Computed values

amorphous InGaZnO4, In atom (bonded to 5 O and 1 H; to 5 O without the defect; 2.06 Å from the defect) at an O vacancy holding two H (charge +2; as one H on metal and a hydroxyl; the missing O was bonded to 3 In; nearest metals In at 2.0 Å, In at 2.1 Å, In at 2.3 Å, Zn at 3.1 Å and In at 3.2 Å) by DFT (r2SCAN) (remark: such values missed their lab check, which had only other elements; a learned potential made the glass) -> ¹¹⁵In NQCC (C_Q) -176 MHz, quadrupolar asymmetry parameter η_Q 0.23